First-principles data

amorphous In-Ga-Zn-O (In:Ga:Zn = 1:1:2), H atom (neighbours In at 1.80 Å (which has 5 O); nearest O at 2.41 and 2.67 Å) at an O vacancy with one H 4.0 Å away (charge 0; as H on metal; the missing O was bonded to 2 In and 2 Zn; the metals nearest to the vacant site are Ga at 1.8 Å, In at 2.0 Å, Zn at 2.1 Å, Zn at 2.8 Å and Zn at 3.3 Å) by HSE06 on r²SCAN geometries (remark: a learned potential made the glass; this form is never the stable one in HSE06) -> s-orbital spin population in the atom's PAW sphere 0.003 electrons